DFT results

crystalline Hf3TiC4 on amorphous ZrO2 with 7 O/nm² between them by DFT-r2SCAN (remark: a learned potential made the glass; this method failed its lab check) -> effective work function (EWF) 3.542 eV